Computed values

Calculations on hexagonal C6O3N6 (space group P63/m) with r²SCAN+rVV10 yield a C root mean square displacement (1D RMSD) at 298 K of 0.159 Å, an O root mean square displacement (1D RMSD) at 298 K of 0.176 Å and a N root mean square displacement (1D RMSD) at 298 K of 0.187 Å.
With r²SCAN, we obtain for monoclinic TlBiP2S6 (space group P21) a Tl root mean square displacement (1D RMSD) at 298 K of 0.190 Å, a Bi root mean square displacement (1D RMSD) at 298 K of 0.145 Å, a P root mean square displacement (1D RMSD) at 298 K of 0.116 Å and a S root mean square displacement (1D RMSD) at 298 K of 0.137 Å.
With r²SCAN, we obtain for monoclinic BaBe(PO4)F (space group Cc) a Ba root mean square displacement (1D RMSD) at 298 K of 0.096 Å, a Be root mean square displacement (1D RMSD) at 298 K of 0.085 Å, a P root mean square displacement (1D RMSD) at 298 K of 0.074 Å, an O root mean square displacement (1D RMSD) at 298 K of 0.097 Å and a F root mean square displacement (1D RMSD) at 298 K of 0.108 Å.
Calculations on YCrO4 (space group I4122) with r²SCAN+U yield an Y root mean square displacement (1D RMSD) at 298 K of 0.070 Å, a Cr root mean square displacement (1D RMSD) at 298 K of 0.067 Å and an O root mean square displacement (1D RMSD) at 298 K of 0.096 Å.
With r²SCAN, we obtain for CuMgO2 (space group I41/amd) a Cu root mean square displacement (1D RMSD) at 298 K of 0.073 Å and an O root mean square displacement (1D RMSD) at 298 K of 0.075 Å.
With r²SCAN+U, we obtain for trigonal LiYMo3O8 (space group P3m1) a Li root mean square displacement (1D RMSD) at 298 K of 0.103 Å, an Y root mean square displacement (1D RMSD) at 298 K of 0.076 Å, a Mo root mean square displacement (1D RMSD) at 298 K of 0.070 Å and an O root mean square displacement (1D RMSD) at 298 K of 0.081 Å.
With r²SCAN+rVV10, we obtain for trigonal CaBr2·6H2O (space group P321) a Ca root mean square displacement (1D RMSD) at 298 K of 0.117 Å, an O root mean square displacement (1D RMSD) at 298 K of 0.146 Å, a H root mean square displacement (1D RMSD) at 298 K of 0.209 Å and a Br root mean square displacement (1D RMSD) at 298 K of 0.143 Å.
With r²SCAN, we obtain for monoclinic NbP2O7 (space group P21) a Nb root mean square displacement (1D RMSD) at 298 K of 0.072 Å, a P root mean square displacement (1D RMSD) at 298 K of 0.081 Å and an O root mean square displacement (1D RMSD) at 298 K of 0.108 Å.
With r²SCAN, we obtain for monoclinic CoZr2S4 (space group Cm) a Co root mean square displacement (1D RMSD) at 298 K of 0.088 Å, a Zr root mean square displacement (1D RMSD) at 298 K of 0.079 Å and a S root mean square displacement (1D RMSD) at 298 K of 0.081 Å.
With r²SCAN+rVV10, we obtain for orthorhombic VO2F (space group Pnma) a V root mean square displacement (1D RMSD) at 298 K of 0.084 Å, an O root mean square displacement (1D RMSD) at 298 K of 0.104 Å and a F root mean square displacement (1D RMSD) at 298 K of 0.121 Å.
Calculations on Mn2CrVSe6 (space group R3) with r²SCAN yield a Mn root mean square displacement (1D RMSD) at 298 K of 0.092 Å, a Cr root mean square displacement (1D RMSD) at 298 K of 0.085 Å, a V root mean square displacement (1D RMSD) at 298 K of 0.090 Å and a Se root mean square displacement (1D RMSD) at 298 K of 0.092 Å.
With r²SCAN, we obtain for monoclinic Pb3TiO5 (space group P21) a Pb root mean square displacement (1D RMSD) at 298 K of 0.113 Å, a Ti root mean square displacement (1D RMSD) at 298 K of 0.093 Å and an O root mean square displacement (1D RMSD) at 298 K of 0.127 Å.
Calculations on tetragonal AgAlSiS4 (space group I-4) with r²SCAN yield an Ag root mean square displacement (1D RMSD) at 298 K of 0.148 Å, an Al root mean square displacement (1D RMSD) at 298 K of 0.098 Å, a Si root mean square displacement (1D RMSD) at 298 K of 0.095 Å and a S root mean square displacement (1D RMSD) at 298 K of 0.109 Å.
Calculations on monoclinic Sr3La(CN2)2F5 (space group Cm) with r²SCAN yield a Sr root mean square displacement (1D RMSD) at 298 K of 0.091 Å, a La root mean square displacement (1D RMSD) at 298 K of 0.078 Å, a C root mean square displacement (1D RMSD) at 298 K of 0.100 Å, a N root mean square displacement (1D RMSD) at 298 K of 0.127 Å and a F root mean square displacement (1D RMSD) at 298 K of 0.103 Å.
Calculations on ZnInMoF6 (space group P312) with r²SCAN+U yield a Zn root mean square displacement (1D RMSD) at 298 K of 0.135 Å, an In root mean square displacement (1D RMSD) at 298 K of 0.178 Å, a Mo root mean square displacement (1D RMSD) at 298 K of 0.124 Å and a F root mean square displacement (1D RMSD) at 298 K of 0.162 Å.
Calculations on monoclinic InGa2As3 (space group Cc) with r²SCAN+rVV10 yield an In root mean square displacement (1D RMSD) at 298 K of 0.102 Å, a Ga root mean square displacement (1D RMSD) at 298 K of 0.096 Å and an As root mean square displacement (1D RMSD) at 298 K of 0.090 Å.